Simulation summary

Compound	Symmetry	Case	Method	Ω_rel (supercell size: 240 sites) [Å³]	Nearest defect atom–Cu distance [Å]	Δr(Al), displacement of the defect atom from the site centre [Å]
CuAl	C2/m	Al-on-Cu antisite defect (Al(Cu)), the 4i Cu position whose shortest interatomic distance is 2.49 Å, to Al, lattice parameter β = 125°	r2SCAN meta-GGA	5.9	2.49	0.10